DFT (PBEsol) predicts that randomly distributed substitutional Zr on Rh sites in Rh (Fm-3m) (5.8 per 100 lattice sites) has a closest Zr···Zr contact of 2.95 angstrom, a smallest separation between any zirconium atom and its nearest rhodium neighbour of 2.58 angstrom and a closest Rh···Rh contact of 2.59 angstrom.